[hybrid DFT (HSE06)] CaMo6Te8 (space group R-3): theoretical energy gap including spin-orbit interaction = 0.00 eV
[DFT (r2SCAN)] CaLa3Ru (space group P1, No. 1): density of states at the Fermi energy = 0.98 per eV per atom